DFT results

Os on Rh's site at the 1/2⟨110⟩ 60° dislocation in Rh [Fm-3m] (Burgers vector 1/2⟨110⟩, line along ⟨110⟩, glide plane (111), one defect per 8.0 Å of line) was studied in DFT (PBEsol), where its distance from Os to its nearest atom (in the bulk) equals 2.65 Å and its Löwdin charge of Os (in the bulk) equals 0.26 e.